α-GaN, ruthenium atom occupying a gallium lattice site, charge -1, spin 2, about Cs symmetry, nucleus: Ga with 4 N at 1.91 to 1.96 Å, 3.22 Å from the atom with the most spin, mean of 4 alike by r2SCAN on HSE06 geometries (remark: the ground state is unsure) -> ⁶⁹Ga nuclear quadrupole coupling eQV_zz/h -10.4 MHz, atomic spin population (Voronoi partitioning) 0.017 electrons